Task: estimate the r²SCAN molecular dynamics result for one impact of a neutral 15 eV Ar atom on Cl-covered GaN(0001), θ = 0.75 per top Ga atom (perpendicular incidence, path 1.42 Å from Cl lying 1.8 Å above the top and 0.16 Å from Ga lying 0.1 Å below the top, slab temperature 0 K) (remark: one trajectory, not a mean).
Answer: greatest recoil energy of any of the slab's Cl atoms 4.10 eV